compound	space group	method	remark	result
KMg₄As₃	R-3m, No. 166	r2SCAN	-	harmonic mean of the directional hole effective masses 0.362 m_0
K₅LiO₂Po	P4/mmm, No. 123	r2SCAN	-	harmonic mean of the directional hole effective masses 2.267 m_0
AgHgPO₄	Pc, No. 7	PBEsol	doubtful: two programs disagree under PBEsol	harmonic mean of the directional hole effective masses 2.583 m_0
K3Rh3Te5Se	Cm	r2SCAN	doubtful	harmonic mean of the directional hole effective masses 0.665 m_0
SrPtSeO₆	P312, No. 149	PBEsol	-	harmonic mean of the directional hole effective masses 3.141 m_0; Hill shear modulus 50.50 GPa; Hill-averaged Young's modulus 131.9 GPa; C11 242.0 GPa; C12 124.6 GPa
GaZrCN	R3m, No. 160	HSE06	doubtful	harmonic mean of the directional hole effective masses 0.313 m_0
ordered Mg₀.₅Zn₀.₅S₀.₇₅Te₀.₂₅	Amm2, No. 38	PBEsol	-	harmonic mean of the directional hole effective masses 0.401 m_0; Hill shear modulus 21.48 GPa; Hill-averaged Young's modulus 57.28 GPa; Poisson's ratio from the Hill-averaged bulk and shear moduli 0.334; longitudinal sound velocity vl (polycrystalline) 4.866 km s⁻¹
CsKBr2	R-3m	LDA	-	harmonic mean of the directional hole effective masses 1.168 m_0